Computed values

crystal & method & remark & intramolecular Si–C bond length of the adsorbed species [Å] \\
\hline
cyclo[CH(SiCl)CHCHCHCH] adsorbed on Sc/Si-terminated ScSi(010) (axes c < a < b) & rev-vdW-DF2 & some starts fell apart, so it may be short-lived & 2.15 \\